GGA-PBEsol gives wurtzite GaN alloyed with Dy at 25% of the cation sites (stress-free, one quasi-random Ga36Dy12N48 cell, single domain) (remark: not checked against measurements) a piezoelectric coefficient e33 of 1.53 C m⁻², a piezoelectric coefficient e31 of -0.59 C m⁻², a piezoelectric coefficient e15 of -0.32 C m⁻² and a piezoelectric stress constant e31,f of a clamped thin film of -1.31 C m⁻².
DFT-LDA predicts that polar o-Hf₀.₅Zr₀.₅O₂ with 6.25% of the cations replaced by Ge ((111) film at -2% biaxial strain, one quasi-random Hf15Zr15Ge2O64 cell, single domain, axis 1 the long one and 3 along the polarization as counted from fluorite) (remark: not checked against measurements) has a piezoelectric coefficient e33 of -2.52 C m⁻², a piezoelectric coefficient e31 of -1.80 C m⁻², a piezoelectric coefficient e32 of -2.18 C m⁻², a piezoelectric coefficient e15 of -0.27 C m⁻² and a piezoelectric coefficient e24 of 0.99 C m⁻².